Within DFT-r2SCAN, Zr3Ir2Si3 [Cmcm] is found to have a volume of 17 Å³ per atom.
Ga2IrMg8 [C2/m] was studied in DFT-r2SCAN, where its volume equals 19 Å³ per atom.
GaPd3Ca2Si4 [P-4m2] was studied in DFT-r2SCAN, where its volume equals 18 Å³ per atom.
Within r2SCAN+U, Mn12O7F17 [P1] is found to have a volume of 12 Å³ per atom.